Calculated properties

We ran DD-r²SCAN on a Bi-on-Zn substitution (Bi_Zn) in wurtzite zinc oxide (net spin 0 μB at charge +3 and 1 μB at charge +2) (remark: such values missed their lab check) and found that its vertical emission energy if radiative (electron capture at charge +3) is 1.65 eV and its vertical photoionization energy (hole release from charge +3) is 1.70 eV.
When the etch step (*Ge)2(*GeH)Ge(OCH3) + HCl(g) → (*Ge)2GeCl(OCH3) + *GeH2 (HCl breaking the Ge-Ge dimer bond) on Ge(100)-(2×1), with one H on each dimer atom (1.28 nm² cell) is calculated with HSE06-D3(BJ)//r²SCAN+rVV10 (remark: not checked against measurements; a proton is already shared or passed in the adsorbed state), the adsorption energy before reaction (negative if bound) is -0.52 eV.
We ran RPBE on Mg-doped Al Σ5 (210)[001] symmetric tilt grain boundary (fcc) (one solute atom per 0.89 nm²) (remark: only its sign in r2SCAN was checked against measurements) and found that its Rice-Wang change in the work of separation per solute atom (negative if embrittling) (solute left where the cleavage finds it) is 0.02 eV.
We ran DD-RSH-CAM on a Ga-on-In substitution (Ga_In) in ordered In₀.₂₅Al₀.₇₅P in P4̄3m (an ordered alloy) and found that its only stable charge is 0.00 e.
We ran HSE06 on r²SCAN geometries on a Ga atom (bonded to 4 O; 3.51 Å from the defect) at an O vacancy (charge +2; the missing O was bonded to 2 In and 2 Ga; nearest metals Ga at 2.2 Å, In at 2.4 Å, In at 2.5 Å, Ga at 3.0 Å and Ga at 3.3 Å) in amorphous InGaZnO_x (In/Ga/Zn molar ratio 2/3/1) (remark: such values missed their lab check; a learned potential made the glass) and found that its quadrupole coupling C_Q of ⁷¹Ga is 23.3 MHz.
When an O vacancy in amorphous In-Ga-Zn oxide (In:Ga:Zn = 4:1:1) is calculated with HISS (remark: a learned potential made the glass; not checked against measurements; some of its traps are shallow in r2SCAN, and may ionise in a larger cell; leaves out sites that trap nothing; at some sites another trap is over 1 eV lower), the standard deviation over sites of the transition level (+2/0, after any downhill hop at each charge) is 0.30 eV.
We ran r²SCAN+rVV10 on the reaction Si-O + HCl → Si-Cl + H-O of one molecule with one Si-O bond in normal-density amorphous SiO₂ generated by bond switching (at one 1.61 Å bond picked as typical, with the attacked Si bonded to 4 O, and the leaving O to 2 Si at an angle of 146° to the bond) (remark: not checked against measurements; the glass is a bond-switching model) and found that its energy of the molecule beside the bond before it reacts (relative to the free gas and the empty glass) is 0.67 eV.
We ran r²SCAN+rVV10//rev-vdW-DF2 on the reaction AlH3(N(CH3)3)* → AlH3* + N(CH3)3* on Al-terminated Al3Ti(110) precovered with 10.0 Cl per nm² (1.4 nm² cell) (remark: the same calculation in rev-vdW-DF2 missed its lab check on clean surfaces' barriers; the surface itself rearranges; an adsorbed state may be short-lived; it may split as it lands; the layer has a lower arrangement that the search missed; the barrier may be too high, as the path starts above the reactants' lowest state; the saddle has no imaginary mode on a rigid slab; the layer rearranges into a higher form than its reference, and a lower one may exist; may include a further rebuilding of the surface) and found that its activation barrier from the adsorbed reactant is 1.97 eV.
We ran ωB97M-V with measured sublimation enthalpies and rev-vdW-DF2's formation energy of the solid on the reaction TiCpCl3(g) + 7/2 SiH4(g) → TiSi2(s) + 3/2 SiCl2(g) + 5/2 C2H2(g) + 7 H2(g) (remark: this method missed its lab check) and found that its reaction enthalpy at 298 K is 6.49 eV.
We ran r2SCAN meta-GGA on cleavage along a (0001) plane doped with Se at Ru sites in ruthenium in P6₃/mmc (3.95 Se per nm² or 1 per 4 primitive cells of the plane, neutral cell, cut between atomic planes 2.13 Å apart, with Se on the relaxed surface after cleaving) and found that its work function (of the face with Se) is 4.82 eV.
When an O atom (neighbours Ga at 1.84 Å (which has 4 O), Ga at 1.88 Å (3 O), In at 2.17 Å (6 O); 2.49 Å from the defect) at an O vacancy (charge 0; the missing O was bonded to 1 In and 2 Ga; nearest metals Ga at 1.5 Å, In at 1.6 Å, Ga at 2.6 Å, Ga at 3.3 Å and In at 3.4 Å) in amorphous oxide of In and Ga in the atomic ratio 1:1 is calculated with HSE06 ΔSCF on r²SCAN geometries (remark: not checked against measurements; a learned potential made the glass), the core-level O 1s binding-energy shift (relative to its element's mean in the defect-free film) is 0.03 eV.
When a surface W atom (bonded to H and 10 W, and to C and Ga of the adsorbate; 0.1 Å above the adsorbate-free surface's top heavy atom; one of 3 alike) beside intact adsorbed GaEt3 on bare W(110) surface (coverage 0.88 per nm²) is calculated with r²SCAN+rVV10 (remark: at best metastable, as a reacted form is lower), the bond length W-H is 2.06 Å, the shortest bond length W-W is 2.73 Å, the longest bond length W-W is 3.20 Å, the bond length W-C (to the adsorbate) is 2.59 Å and the bond length W-Ga (to the adsorbate) is 2.69 Å.